First-principles data

* RuLaBa<sub>2</sub>O<sub>6</sub> (P-1, No. 2): DFT-r2SCAN (remark: not the ground state) lowest optical phonon frequency at Γ (imaginary shown as negative) 44.81 cm-1
* Ni<sub>2</sub>PtCu<sub>3</sub> (P3m1, No. 156): PBEsol+DMFT largest paramagnetic-state d-shell local moment at long times 0.363 μ_B, highest instantaneous on-site magnetic moment of the d electrons 1.047 μ_B, quasiparticle mass enhancement factor m*/m<sub>b</sub> 2.214
* Cd3SnSe4 (I-42m): r2SCAN+SOC theoretical electronic band gap 1.24 eV
* HfAg5 (P4/mmm): PET-OMat-S (machine-learned potential) bulk elastic modulus 90 GPa